formula, symmetry, functional, mean distance from the O site to its 2 nearest neighbours [Å]
strontium aluminum tantalate (Sr2AlTaO6), No. 12, DFT-PBEsol, 1.945
In4Te5O, No. 8, DFT-r2SCAN, 1.998